Computed values

α-cristobalite SiO2(101) with 4.9 F per nm², then modified (O replaced by 2 F: 0.6 per nm²), recoil ejection of SiF2 from the surface, kick along the outward normal to the group SiF2 as a whole, which has 2 Si-O bonds to the surface and whose Si lies 1.00 Å below the highest atom, 1.63 nm² cell at 0 K, one trajectory after a recoil of 17.87 eV, the departing fragment being the kicked atoms with any ligands that hung on them, less any that have broken away by r2SCAN molecular dynamics => magnetic moment within the departing fragment's atomic spheres (at 7.52 fs) 0.00 μB, magnetic moment within the departing fragment's atomic spheres (at 15.42 fs) 0.00 μB, magnetic moment within the departing fragment's atomic spheres (at 26.15 fs) 0.00 μB, magnetic moment within the departing fragment's atomic spheres (at 43.38 fs) 0.00 μB, magnetic moment within the departing fragment's atomic spheres (at 78.43 fs) 0.00 μB
fluorinated (001) surface of monoclinic HfO₂, 7.6 bridging F per nm², with 0.9 O per nm² subsequently replaced by 2 F each, recoil ejection of HfF3 from the surface, kick along the outward normal to the group HfF3 as a whole with ligands that it shared with its neighbours, which has 4 Hf-O and 3 F-Hf bonds to the surface and whose Hf lies 2.30 Å below the highest atom, 1.06 nm² cell at 0 K, one trajectory after a recoil of 23.94 eV, the departing fragment being the kicked atoms with any ligands that hung on them, less any that have broken away by r2SCAN molecular dynamics (remark: may be off, as the trajectory didn't conserve energy well) => magnetic moment within the departing fragment's atomic spheres (at 109.7 fs) 0.00 μB, magnetic moment within the departing fragment's atomic spheres (at 132.56 fs) 0.00 μB, magnetic moment within the departing fragment's atomic spheres (at 155.92 fs) 0.00 μB, magnetic moment within the departing fragment's atomic spheres (at 183.44 fs) 0.00 μB, magnetic moment within the departing fragment's atomic spheres (at 214.03 fs) 0.00 μB, magnetic moment within the departing fragment's atomic spheres (at 246.94 fs) 0.00 μB
aluminum (111) (clean starting surface, added chlorine coverage 10.9 nm⁻²), recoil ejection of AlCl2 from the surface, kick along the outward normal to the group AlCl2 as a whole, which has 2 Al-Cl bonds to the surface and whose Al lies 1.96 Å below the highest atom, 0.83 nm² cell at 0 K, one trajectory after a recoil of 3.154 eV, the departing fragment being the kicked atoms with any ligands that hung on them, less any that have broken away by r2SCAN molecular dynamics => magnetic moment within the departing fragment's atomic spheres (at 666.4 fs) 0.00 μB
monolayer of MoS2, then modified (S replaced by 2 O: 2.9 per nm²), recoil ejection of MoO from the surface, kick along the outward normal to the group MoO as a whole, which has 1 Mo-S and 3 Mo-O bonds to the surface and whose Mo lies 1.53 Å below the highest atom, 1.40 nm² cell at 0 K, one trajectory after a recoil of 9.188 eV, the departing fragment being the kicked atoms with any ligands that hung on them, less any that have broken away by r2SCAN molecular dynamics => magnetic moment within the departing fragment's atomic spheres (at 148.9 fs) 2.46 μB, magnetic moment within the departing fragment's atomic spheres (at 184.9 fs) 2.54 μB, magnetic moment within the departing fragment's atomic spheres (at 232.89 fs) 2.54 μB, magnetic moment within the departing fragment's atomic spheres (at 274.89 fs) 2.56 μB
hydroxylated α-Al2O3(0001), with 15.3 bridging OH per nm², recoil ejection of Al from the surface, kick along the outward normal to the Al atom, which has 6 Al-O bonds to the surface and lies 1.76 Å below the highest atom, 1.37 nm² cell at 0 K, one trajectory after a recoil of 8.111 eV, the departing fragment being the kicked atoms with any ligands that hung on them, less any that have broken away by r2SCAN molecular dynamics (remark: may be off, as the trajectory didn't conserve energy well) => magnetic moment within the departing fragment's atomic spheres (at 144.17 fs) 0.00 μB, magnetic moment within the departing fragment's atomic spheres (at 160.67 fs) 0.00 μB, magnetic moment within the departing fragment's atomic spheres (at 230.69 fs) 0.00 μB, magnetic moment within the departing fragment's atomic spheres (at 259.24 fs) 0.00 μB
β-Si₃N₄(101̄0), initially bare, with 2 N replaced by 3 O at 6.0 per nm², recoil ejection of SiO3 from the surface, kick along the outward normal to the group SiO3 as a whole with ligands that it shared with its neighbours, which has 1 Si-O and 3 O-Si bonds to the surface and whose Si lies 2.42 Å below the highest atom, 1.32 nm² cell at 0 K, one trajectory after a recoil of 29.67 eV, the departing fragment being the kicked atoms with any ligands that hung on them, less any that have broken away by r2SCAN molecular dynamics => magnetic moment within the departing fragment's atomic spheres (at 78.81 fs) 0.01 μB, magnetic moment within the departing fragment's atomic spheres (at 117.92 fs) 0.35 μB, magnetic moment within the departing fragment's atomic spheres (at 119.51 fs) 0.30 μB, magnetic moment within the departing fragment's atomic spheres (at 127.41 fs) 0.16 μB, magnetic moment within the departing fragment's atomic spheres (at 164.07 fs) 0.00 μB
Cl-modified MgO(100) (O → 2 Cl, 5.7 per nm²), initially bare, recoil ejection of MgCl from the surface, kick along the outward normal to the group MgCl as a whole with ligands that it shared with its neighbours, which has 5 Mg-Cl and 1 Cl-Mg bonds to the surface and whose Mg lies 1.42 Å below the highest atom, 1.41 nm² cell at 0 K, one trajectory after a recoil of 7.92 eV, the departing fragment being the kicked atoms with any ligands that hung on them, less any that have broken away by r2SCAN molecular dynamics => magnetic moment within the departing fragment's atomic spheres (at 10.16 fs) 0.00 μB, magnetic moment within the departing fragment's atomic spheres (at 21.25 fs) 0.00 μB, magnetic moment within the departing fragment's atomic spheres (at 32.84 fs) 0.00 μB, magnetic moment within the departing fragment's atomic spheres (at 43.04 fs) 0.00 μB, magnetic moment within the departing fragment's atomic spheres (at 56.55 fs) 0.00 μB, magnetic moment within the departing fragment's atomic spheres (at 70.92 fs) 0.00 μB